First-principles data

In6Sc5Ti (Immm) by r²SCAN => shear modulus μ 46.2 GPa, E 115 GPa, Poisson's coefficient ν 0.24, crystal density 6.11 g/cm³, bulk modulus (K) 74.6 GPa, universal anisotropic index 0.44
Ce2KNbO6 (C2/m) by r2SCAN+U => effective mass of electrons 4.60 m_0